Simulation summary

Q: What does optB88-vdW on rev-vdW-DF2 geometries give for an ordered monolayer of the amine C10H6F17N (R-NH2 → RNH2*, R = 1H,1H,2H,2H-perfluorodecyl) on clean α-Al2O3(0001) surface (Γ = 2.56 molecules nm⁻², 1/cell) (remark: not checked against measurements)?
A: The SAM formation energy per molecule vs the unfunctionalized surface and gas-phase precursor (negative if exothermic) is -3.00 eV.

Task: estimate the HSE06-D3(BJ)//r²SCAN+rVV10 result for the reaction SiH3* + H* → SiH2* + H2(g) (elimination from an adsorbed fragment; the group's H leaves with the other site's H) at two neighbouring atoms of a step's edge (Si-SiH3 and Si-H) on otherwise H-terminated Si(001)-(2×1) with nonrebonded SB steps (4.73 nm² slab cell) (remark: not checked against measurements; other bonds change too; the path's product lies well above the lowest).
Answer: activation energy of the reverse reaction starting from the adsorbed products 0.49 eV

Task: estimate the vdW-DF2 result for ZnEt2 adsorbed on bare RuAl(110) (coverage 1.00 per nm², reacted: split into ZnC2H5 (on Ru) and C2H5 (on Ru), 1 Zn-C bond opened) (remark: the same calculation in r2SCAN+rVV10 missed its lab check; other products may be lower).
Answer: reactive chemisorption energy, gas-phase reference (negative = exothermic) -1.33 eV

Task: estimate the harmonic transition-state theory on RPBE//rev-vdW-DF2 result for Al(Me-amd)(C2H5)2* → Al(Me-amd)(C2H5)* + C2H5* on the Al/Co-terminated CoAl(110) surface (Me-amd: N,N'-dimethylacetamidinate) (remark: the reactant is unbound in this method, so this means little).
Answer: log10 of the forward rate constant in s⁻¹ at 200 °C 6.0, log10 of the forward rate constant in s⁻¹ at 300 °C 7.0 and log10 of the forward rate constant in s⁻¹ at 400 °C 7.7

Task: estimate the PBEsol on rescaled r²SCAN geometries result for O trapped at a vacancy of N in HfN (Fm-3m) (O next to 6 Hf) (remark: not checked against measurements).
Answer: E_b of interstitial O to the vacancy (no ZPE, E_b > 0 for attraction) 3.94 eV and O–vacancy binding energy (relative to interstitial O, positive for attraction, with r2SCAN ZPE correction) 4.01 eV

Q: What does r²SCAN+rVV10 give for Ir cluster with 5 atoms on Rh(111) (not reacted with the substrate) (remark: this method missed its lab check; the program warned about an electronic state; the slab's magnetism may be an artefact)?
A: The energy of the heaped or upright form less the flat-lying form is 0.70 eV.

Q: What does DFT (r2SCAN) give for Hf on the Ti site (Hf_Ti) in anatase (titanium dioxide)?
A: The Q_Bader(Hf), q = 0 is 2.71 e.

Q: What does r²SCAN+rVV10 give for the added Al atom (originally bonded to 5 F) carrying 1 CH3 (the surface has 1 F fewer) on α-AlF3(01-12) carrying one AlF3 adspecies (lateral cell area of 1.92 nm²)?
A: The net Bader charge on the Al atom is 2.55 e, the Q_Bader(ligands, total) is -0.73 e, the distance the Al atom is displaced outwards is 0.08 Å, the d_min(Al–surface) is 1.86 Å and the N_b(Al–surface), remaining is 4.

Task: estimate the DFT (LDA) result for a periodic stack of TiO2 and SiO2 (110) layers sharing one rutile lattice (1 and 3 cation planes in turn, stress-free, space group Pmc21, the ideal rutile cell's axes a ≤ b) (remark: the same calculation in PBEsol on the r2SCAN+rVV10 structure missed its lab check).
Answer: ε_∞ along a 4.33, relative permittivity at optical frequencies for E ∥ b 4.33 and cc component of the high-frequency dielectric tensor ε_∞ 4.88

Task: estimate the LC-ωPBE-D3(BJ)/SMD//B3LYP-D4 with no outer waters result for the aqueous conversion of [Zn(C4H4O4)(H2O)5] (octahedral, singlet, ligand bound by 1 carboxyl O) to [Zn(C4H4O4)(H2O)4] (octahedral, singlet, ligand bound by 2 carboxyl O) (balanced by liquid water; ligand, in any protonation state: succinate) (remark: not checked against measurements).
Answer: ΔG⦵ at 25 °C -3.0 kJ mol⁻¹

Q: What does rev-vdW-DF2 give for the reaction Ni(CH3CH(CH3)NC(CH3)NC(CH3)CH3)* → Ni* + CH3CH(CH3)NC(CH3)NC(CH3)CH3* on Al/Ni-terminated NiAl(110) (remark: this method missed its lab check)?
A: The activation barrier relative to the adsorbed reactant is 0.68 eV.

Task: estimate the r²SCAN+rVV10//rev-vdW-DF2 result for the reaction Mo((CH3)3CN)2(N(CH3)2)2* → Mo(CH3C(CH2)(CH3)N)((CH3)3CN)(N(CH3)2)2* + H* on Mo(110) (remark: the same calculation in rev-vdW-DF2 missed its lab check).
Answer: activation barrier relative to the adsorbed reactant 0.80 eV and saddle-point energy with respect to the gaseous reactant -4.48 eV

Q: What does hybrid DFT (HSE06) give for Si on the Pb site (Si_Pb) in macedonite (PTO) (using elemental reference phases for the atomic chemical potentials) (remark: a lower state may be missing; not checked against measurements)?
A: The energy of formation for net charge +1 with the electron chemical potential at the VBM is -2.46 eV and the energy of formation for net charge 0 with the electron chemical potential at the VBM is 0.38 eV.

Task: estimate the DD-PBE0 on HSE06 geometries result for an interstitial Fe atom (Fe_i) in monoclinic hafnia (No. 14) (charge -1, spin 1/2, about C1 symmetry, nucleus: Hf with 7 O at 2.08 to 2.28 Å and 1 Fe at 2.74 Å, 2.74 Å from the atom with the most spin) (remark: hardly checked against measurements for such a metal; the orbital term is left out, and may be large; the isotropic part lacks core polarization).
Answer: ¹⁷⁷Hf isotropic hyperfine parameter a_iso -10.6 MHz and dipolar ¹⁷⁷Hf hyperfine coupling constant T (A∥ = a_iso + 2T) -3.14 MHz

Task: estimate the rev-vdW-DF2//r²SCAN+rVV10 result for the hydroxylated bixbyite In2O3(111) surface bearing 3.4 bridging OH/nm², after 1.1 OH/nm² were substituted by Cl (lateral cell area of 1.78 nm²).
Answer: vacuum level offset between the modified and unmodified surfaces (modified minus unmodified), referenced to the bulk-like region of the slab 0.68 eV

Task: estimate the r²SCAN ΔSCF on r²SCAN+rVV10 geometries result for an F atom (in C4F6; bonded to C, and to Ta of the surface; one of 2 alike) of reacted octafluorocyclobutane (split into C4F6 (on Ta) and 2 × F (on Ta)) on distorted, bare (100) slab of cubic TaN (coverage 0.65 × 10¹⁴ cm⁻²) (remark: not checked against measurements; the thin slab distorts; the surface is metastable, as it has a lower form; the slab is probably too thin, so it may be 0.4 eV off; other products may be lower).
Answer: ΔBE(F 1s) vs. F bonded to C in C4F8(g) (adsorbate-free surface work function Φ added) -2.93 eV, initial-state contribution to the fluorine 1s chemical shift from fluorine bonded to carbon in C4F8 vapour, corrected by adding the adsorbate-free substrate's work function 0.18 eV and F 1s final-state shift (screening part only) vs. C-bonded F in C4F8(g), after adding the adsorbate-free surface work function -3.11 eV

Q: What does r²SCAN+rVV10//rev-vdW-DF2 give for WCl adsorbed on Si-terminated tetragonal WSi2(112) (remark: the same calculation in rev-vdW-DF2 missed its lab check)?
A: The formation energy with W(s), HCl(g) and H2(g) as reference states is -1.15 eV.

Task: estimate the ωB97M-V//ωB97X-D3(BJ) result for the gas-phase dissociation MoCp(CO)(NO)⁻ → Mo(CO)(NO)⁻ + Cp (remark: not checked against measurements; spin-contaminated).
Answer: 0 K dissociation energy 4.93 eV

Task: estimate the PBE0-D3(BJ)//ωB97X-D3(BJ) result for the gas-phase dissociation GaCl3(PMe3) → GaCl2(PMe3) + Cl (remark: not checked against measurements).
Answer: bond dissociation energy at 0 K 4.43 eV

Task: estimate the r²SCAN+rVV10 result for a parallel bilayer of WSe2 in AbA BcB stacking (at -2% biaxial strain, sites lettered from the bottom, anions in capitals) (remark: not checked against measurements).
Answer: valence band edge E_v(K) relative to the vacuum above the top surface -5.265 eV, proportion of the valence-band-edge state localised in layer 1 from the bottom 0.00 %, proportion of the valence-band-edge state localised in layer 2 from the bottom 100 %, E_C − E_vac,top at 0.55 of the Γ→K path -3.726 eV, layer-resolved CBM weight (layer 1, numbered bottom to top) 57 % and layer-resolved CBM weight (layer 2, numbered bottom to top) 43 %

Q: What does HSE06 on r²SCAN+rVV10 geometries give for a superlattice of alternating (001) layers of anatase TiO2 and GeO2 (alternating layers 3 and 1 cation planes thick, mechanically free) (remark: not checked against measurements)?
A: The energy relative to 0.75 anatase TiO2 + 0.25 rutile GeO2 is 87.4 meV per formula unit.

Q: What does r²SCAN+rVV10//rev-vdW-DF2 give for SiH3SiH2SiH2* dissociation into SiH2SiH2* + SiH3* on the silicon-terminated (210) surface of TiSi (b < c < a setting) (remark: the same calculation in rev-vdW-DF2 missed its lab check; an adsorbate has partly split)?
A: The activation barrier relative to the adsorbed reactant is 0.63 eV.

Q: What does r²SCAN+rVV10 with HSE06 band edges give for Ge on the Mo site (Ge_Mo) in 3R-molybdenum disulphide (No. 160) (growth conditions chosen to minimise the dopant's formation energy, chemical potentials of 0 eV (Ge) and -1.77 eV (Mo) referenced to the elements) (remark: the defect may not keep this charge in a larger cell; an unsure finite-size correction; not checked against measurements)?
A: The energy of formation for net charge -3 with the electron chemical potential at the VBM is 6.93 eV.

Q: What does r²SCAN with semicore states give for a Zn atom (bonded to 4 O at 1.94 to 2.13 Å) in amorphous Ga-Zn-O with Ga:Zn = 1:2 (defect-free, melt-quenched sample 2) (remark: such values missed their lab check; a learned potential made the glass)?
A: The electric quadrupole interaction constant C_Q(⁶⁷Zn) is 32.8 MHz.